Task: estimate the r2SCAN+rVV10 result for CsKGeSeS2 [C2/m].
Answer: Ge 4p orbital occupancy per atom 2.2, Se 4p orbital occupancy per atom 4.8, centroid of the occupied Se 4p PDOS (E_VBM = 0) -0.96 eV, S 3p orbital occupancy per atom 4.8 and centroid of the occupied S 3p PDOS (E_VBM = 0) -1.87 eV

Q: What does r2SCAN+rVV10 give for Cs2DyTmSe4 [P2/m]?
A: The Tm–Se nearest-neighbor distance is 2.84 Å, the Dy–Se nearest-neighbor distance is 2.87 Å and the Cs–Se nearest-neighbor distance is 3.54 Å.

Task: estimate the r2SCAN result for BaAu [Cmcm].
Answer: density of states at the Fermi energy 0.74 per eV per atom

Task: estimate the r2SCAN result for Ni2PdPt [P4/mmm].
Answer: real part of the relative permittivity at 633 nm -17 and imaginary part of the relative permittivity at 633 nm 22

Q: What does r2SCAN+rVV10 give for C14H16N2O4 [Pc]?
A: The ΔE_f is -0.29 eV atom⁻¹.

Q: What does r2SCAN give for Y3Fe13B2 [P6/mmm]?
A: The net magnetization is 1.58 μB per atom.

Q: What does r2SCAN give for TaNb6Zn [Pm-3]?
A: The B_0 is 174 GPa.

Q: What does r2SCAN+rVV10 give for Pd3VTe4 [R3m]?
A: The ΔE_f is -0.31 eV atom⁻¹.

Q: What does r2SCAN give for Hf3Ti3CoTe2 [P-62m]?
A: The color coordinate L* is 77, the CIELAB a* is 1, the b* value is 6 and the CIE 1976 a,b chroma is 6.

Task: estimate the r2SCAN result for Ca2Pt [Fm-3m].
Answer: rigidity modulus 19.6 GPa, Young's modulus (Y) 51.7 GPa, Poisson ratio 0.32, density ρ 5.48 g/cc, bulk modulus (K) 47.2 GPa and A_U 2.2

Task: estimate the r2SCAN shifted to the HSE06 gap result for NaPrCr2O8 [I-4m2].
Answer: ordinary index n_o at 589 nm (E ⊥ c) 2.09 and n_c(589 nm) 2.22

Q: What does r2SCAN give for Ba3Pd2Ag7 [R-3m]?
A: The density of states at the Fermi energy is 0.52 per eV per atom.

Q: What does r2SCAN give for Ti5CSb3 [P63/mcm]?
A: The Ti 3d partial density of states at the Fermi level per eV per Ti atom is 1.32, the C 2p partial density of states at the Fermi level per eV per C atom is 0.17, the Sb 5s partial density of states at the Fermi level per eV per Sb atom is 0.017 and the Sb 5p partial density of states at the Fermi level per eV per Sb atom is 0.10.

Task: estimate the r2SCAN result for La2MgAu3Ge4 [P-4m2].
Answer: average partial charge on lanthanum by Bader partitioning 1.61 e, average partial charge on magnesium by Bader partitioning 1.56 e, average partial charge on gold by Bader partitioning -1.06 e and average partial charge on germanium by Bader partitioning -0.40 e

Task: estimate the r2SCAN result for ZnPt3O6 [Cmmm].
Answer: calculated derivative of the smallest direct gap with respect to ln V -2.83 eV and bulk modulus (K) 221 GPa

Q: What does r2SCAN+rVV10 give for KPbTaSe4 [P21/m]?
A: The mean Bader basin volume V_Bader of K is 22.1 Å3, the mean Bader basin volume V_Bader of Pb is 25.9 Å3, the mean Bader basin volume V_Bader of Ta is 15.7 Å3 and the mean Bader basin volume V_Bader of Se is 38.0 Å3.